Simulation summary

formula; case; theory; net magnetic moment [μB/atom]
NiCu₃; (001)-oriented film, about 13 Å thick ({10-10} on the underlying hexagonal axes), with Fe for the outermost Cu; HSE06; 0.64